Computed values

| compound | system | method | highest filled level relative to the vacuum (on the atom's side) [eV] | lowest empty level relative to the vacuum (on the atom's side) [eV] |
|---|---|---|---|---|
| Ta adatom on a free-standing 1H-WS2 monolayer with a V_S2 column vacancy (top and bottom S of the same column missing) | landing site, 79 atoms in the sheet supercell | HSE06+rVV10 on r2SCAN+rVV10 geometries | -4.94 | -4.01 |
| Bi (single atom) / free-standing pristine 1L 1H-WS2 | landing site, 81 atoms in the sheet supercell | HSE06+rVV10 on r2SCAN+rVV10 geometries | -5.50 | -3.79 |